Simulation summary

We ran r2SCAN+rVV10 on one Cu atom on a free-standing GaSe monolayer missing one Se atom from its upper face (remark: not checked against measurements; a trap on the path costs more to leave; from below, a trap on the path costs more to leave; leaving the opening costs more) and found that its activation energy for passing through the sheet from above, starting from the landing site is 1.34 eV and its permeation barrier through the sheet from the lower side, relative to the adsorption site where the atom lands is 0.13 eV. We ran GGA-PBEsol on sulfur replacing aluminum at a Σ5 (210)[001] symmetrical tilt boundary in CsCl-structured NiAl (1.36 solute atoms per nm²) (remark: not checked against measurements) and found that its lowest segregation energy relative to the same kind of site in bulk NiAl (negative if bound) is -1.64 eV. When the gas-phase ion-pair formation e⁻ + SnMe2(OH)2 → SnMe(OH)2⁺ + CH3⁻ + e⁻ is calculated with ωB97M-V//ωB97X-D3(BJ) (remark: not checked against measurements), the thermodynamic energy threshold E_thr at 0 K is 10.07 eV. We ran HSE06 on r2SCAN geometries on an O atom (bonded to 2 In and 1 Ga; 3.20 Å from the defect) at interstitial H (charge -1; as a hydroxyl; nearest metals Ga at 2.5 Å, In at 2.6 Å, In at 2.7 Å, Ga at 2.8 Å and In at 3.1 Å) in amorphous oxide with a metal composition of In:Ga:Zn = 4:1:1 (remark: such values missed their lab check; a learned potential made the glass; metals trap two of the electrons, and in HSE06 such forms are almost never as stable as charge +1; includes a lasting rearrangement of the glass) and found that its ¹⁷O quadrupole coupling C_Q (eQV_zz/h) is 4.72 MHz. When the step in which adsorbed CH₂C(CH)N and adsorbed O react to give adsorbed CHC(CH)N and adsorbed OH on Mo(111) is calculated with harmonic transition-state theory on RPBE//rev-vdW-DF2, the lg(kf/s⁻¹) at 200 °C, site-normalised, unit coverages is 0.3, the lg(kf/s⁻¹) at 300 °C, site-normalised, unit coverages is 2.5, the lg(kf/s⁻¹) at 400 °C, site-normalised, unit coverages is 4.1 and the log10 kb (s⁻¹ per site, unit coverages) at 300 °C is 4.1. We ran GGA-PBEsol on Ti3 cluster adsorbed on clean InP(110) (lowest form found, including any reaction with the surface) (remark: the same calculation in r2SCAN+rVV10 missed its lab check; may include a change of the surface itself; an atom lies within the surface; it reacts with the surface, and a lower structure may well be missing) and found that its average adatom–adatom binding energy per atom of the cluster, isolated-adatom reference (positive = attractive) is 0.96 eV, its formation energy per atom with respect to bulk metal is -0.09 eV and its per-atom atomisation energy of the adsorbed cluster into gas-phase atoms, leaving the clean slab is 5.91 eV. We ran RPBE//rev-vdW-DF2 on the reaction Ni(tmeda)Cl* → NiCl* + tmeda* on Ni/Si-terminated NiSi(111) (tmeda: tetramethylethylenediamine) and found that its forward activation barrier from the adsorbed reactant is 0.26 eV. We ran scalar-relativistic r2SCAN on an isolated neutral Al–Pb atom pair (lowest electronic state found) and found that its energy of the next electron configuration found above the lowest at 1.2 Å separation is 0.93 eV, its energy of the next electron configuration found above the lowest at 1.8 Å separation is 0.89 eV, its energy of the next electron configuration found above the lowest at 2 Å separation is 0.21 eV, its energy of the next electron configuration found above the lowest at 2.2 Å separation is 0.33 eV and its energy of the next electron configuration found above the lowest at 2.4 Å separation is 0.74 eV. We ran RPBE on rescaled r2SCAN geometries on a neutral Al vacancy in Ru2Al3 in I4/mmm (the lowest of the inequivalent Al sites, removed Al referred to the pure element) (remark: not checked against measurements) and found that its E_f is 2.90 eV. When an In atom (bonded to 5 O; to 6 O without the defect; 2.56 Å from the defect) at an O vacancy (charge 0; the missing O was bonded to 3 In and 1 Ga; nearest metals In at 1.5 Å, Ga at 1.8 Å, In at 2.6 Å, In at 2.7 Å and Ga at 3.2 Å) in amorphous InGaZnO4 of low density (5.53 g/cm³) is calculated with r²SCAN (remark: such values missed their lab check, which had only other elements; a learned potential made the glass; includes a lasting rearrangement of the glass), the quadrupole coupling constant C_Q of ¹¹⁵In is 186 MHz and the η (EFG) is 0.47. When the reaction HN(CH3)2* → N(CH3)2* + H* on Si-terminated ZrSi2(021) (axes c < a < b) is calculated with r2SCAN+rVV10//rev-vdW-DF2 (remark: the same calculation in rev-vdW-DF2 missed its lab check), the forward activation barrier from the adsorbed reactant is 0.83 eV and the ETS − E(gas-phase reactant) is -0.37 eV. When the gas-phase reaction SiH3(NiPr2) + NH3 → SiH2(NH2)(NiPr2) + H2 is calculated with r2SCAN-D4//PBE0-D3(BJ), the ΔH_rxn at 298 K is -54.8 kJ/mol. We ran ωB97X-D3(BJ) on gaseous Mo(OSi(OSiH3)3)ClF4 and found that its dipole moment μ is 3.52 D. When the gas-phase dissociative electron attachment e⁻ + Mo(NtBu)2Cl → Mo(NtBu)2 + Cl⁻ is calculated with ωB97M-V//ωB97X-D3(BJ) (remark: not checked against measurements; a ground state's spin is unsure), the thermodynamic energy threshold E_thr at 0 K is 1.18 eV. When the reaction Mo(CO)6 → Mo(CO)5* + CO at a full inhibitor layer of butylamine (bound by BuNH2 + OH* → C4H10N* + H2O; 3.6 per nm²), less one molecule per cell, on amorphous Al₂O₃ with 7.2×10¹⁴ OH/cm² (1.11 nm² cell, gas at 10 Pa) is calculated with transition-state theory on r2SCAN+rVV10 (remark: not checked against measurements; one patch of a glass that a learned potential made; the separated products may be too high; the slab has a lower form; with estimated vibrations), the Arrhenius-form activation energy for release of the gaseous product from the surface at 250 °C is 0.27 eV, the log10 A (s⁻¹) for desorption of the gaseous product at 250 °C is 15.6 and the log10 of the first-order rate constant for desorption of the gaseous product in s⁻¹ at 250 °C is 13.0. When amidinate transfer from Al(Me-amd)Cl* to the Al/Rh-terminated RhAl(110) surface to give AlCl* and Me-amd* (Me-amd: N,N'-dimethylacetamidinate) is calculated with harmonic transition-state theory on rev-vdW-DF2 (remark: this method missed its lab check on barriers), the log10 of the forward rate coefficient in s⁻¹ at 200 °C is 8.2, the log10 of the forward rate coefficient in s⁻¹ at 300 °C is 8.8, the log10 of the forward rate coefficient in s⁻¹ at 400 °C is 9.3 and the log10 kb (s⁻¹ per site, unit coverages) at 300 °C is 11.1.